* F-terminated m-HfO2(-111) (18.3 F nm⁻²), Al atom (bonded to O and 2 C, and to F of the surface) of intact adsorbed AlMe2(OiPr), 0.76 nm⁻² coverage: PBEsol ΔSCF on r²SCAN+rVV10 geometries (remark: not checked against measurements; the surface is metastable, as it has a lower form; a bond of the surface opens) Al 2p3/2 core-level binding energy shift ΔEB referenced to Al bonded to O and 2 C in the free Al(CH3)2(OiPr) molecule 0.73 eV
* beta-Ga2O3 in C2/m, Ca on Ga's site next to Ti on Ga's site, charge +1, spin 1/2, on the Ga site with 6 O at a mean 2.00 Å and the Ga site with 6 O at a mean 2.00 Å, about C1 symmetry, nucleus: O with 3 Ga at 1.86 to 1.95 Å, 2.76 Å from the atom with the most spin: r²SCAN on HSE06 geometries ¹⁷O quadrupolar coupling constant CQ 6.18 MHz, Voronoi atomic spin population ρ 0.059 electrons